DFT results

1. nickel hafnium arsenide NiHfAs$_{2}$, (001)-oriented film, thickness: approx. 13 Å, indexing: ordered cell, substitution: Bi for outermost As: LDA mean density of states in a window of roughly ±0.2 eV centred on E$_{F}$ 0.435 states/eV per atom
2. intermetallic TaNi$_{2}$Al [Fm-3m], (110) surface plane, 8.4 Å thick film: HSE06 mean density of states in a window of roughly ±0.2 eV centred on E$_{F}$ 0.405 states/eV per atom
3. intermetallic BaRhCu$_{2}$, (11-20)-oriented film, thickness: approx. 8 Å, indexing: ordered cell, substitution: Ni for outermost Cu: HSE06 (remark: doubtful: the run may have ended in a false, metastable or unconverged electronic or spin state) mean density of states in a window of roughly ±0.2 eV centred on E$_{F}$ 0.202 states/eV per atom, near-E$_{F}$ spin polarization 18.94 %, maximum site-projected spin moment 0.958 Bohr magnetons
4. hafnium nickel germanide HfNiGe$_{2}$ [P4/nmm]: HSE06 mean density of states in a window of roughly ±0.2 eV centred on E$_{F}$ 0.393 states/eV per atom
5. intermetallic LaRuIn$_{4}$, (001)-oriented film, thickness: approx. 15 Å, indexing: ordered cell, substitution: Al for outermost In: optB88-vdW (remark: doubtful: the average over energy may be far from the value at the Fermi level itself, and can even change the other way) mean density of states in a window of roughly ±0.2 eV centred on E$_{F}$ 0.540 states/eV per atom
6. barium calcium iron oxide Ba$_{2}$CaFeO$_{6}$ [Fm-3m], (110) surface plane, 8.7 Å thick film: LDA mean density of states in a window of roughly ±0.2 eV centred on E$_{F}$ 0.567 states/eV per atom, near-E$_{F}$ spin polarization -48.17 %, maximum site-projected spin moment 2.226 Bohr magnetons
7. intermetallic ScZrRu$_{2}$ [Fm-3m], (110) surface plane, 4.5 Å thick film: r²SCAN mean density of states in a window of roughly ±0.2 eV centred on E$_{F}$ 1.095 states/eV per atom
8. hafnium antimonide Hf$_{2}$Sb [I4/mmm], (001) surface plane, 14.2 Å thick film: HSE06 mean density of states in a window of roughly ±0.2 eV centred on E$_{F}$ 0.887 states/eV per atom
9. cobalt telluride Co$_{5}$Te$_{6}$ [R-3], (10-11) surface plane, 5.4 Å thick film: SG4 mean density of states in a window of roughly ±0.2 eV centred on E$_{F}$ 1.000 states/eV per atom
10. niobium nickel silicide NbNiSi$_{2}$ [P4/nmm], (100) surface plane, 8.9 Å thick film: WC mean density of states in a window of roughly ±0.2 eV centred on E$_{F}$ 0.846 states/eV per atom, maximum site-projected spin moment 0.000 Bohr magnetons
11. ytterbium nickel arsenide YbNi$_{4}$As$_{2}$ [P4$_{2}$/mnm], (001) surface plane, 7.4 Å thick film: r²SCAN (remark: doubtful) mean density of states in a window of roughly ±0.2 eV centred on E$_{F}$ 1.356 states/eV per atom
12. scandium iridium silicide Sc$_{4}$Ir$_{2}$Si, (0001)-oriented film, thickness: approx. 15 Å, indexing: ordered cell, substitution: Ti for outermost Sc: LDA mean density of states in a window of roughly ±0.2 eV centred on E$_{F}$ 0.799 states/eV per atom, maximum site-projected spin moment 0.003 Bohr magnetons